Computed values

| compound | symmetry | case | functional | remark | result |
|---|---|---|---|---|---|
| ordered TaTiGe$_{0.5}$Si$_{0.5}$ | P4mm, tetragonal | - | rSCAN | - | computed electronic band gap 0.00 eV |
| VSe2 | P63/mmc | on the lattice of VS2 | r²SCAN+D3(BJ) | without LO-TO splitting | ω$_{max}$(Γ) 385 cm-1 |
| Mo$_{2}$Cr$_{3}$Fe | R$\bar{3}$m, rhombohedral | - | DFT (PBEsol) | - | average volume per atom 12.4 A^3/atom |
| Mn$_{2}$Ni$_{3}$Cu | P4/mmm, tetragonal | - | HSEsol | doubtful: it relaxed to a cell whose proportions differ from the given one's by over 8% | DOS within ~0.4 eV of E$_{F}$ 0.248 states/eV per atom; largest atomic spin magnetic moment 4.179 μB |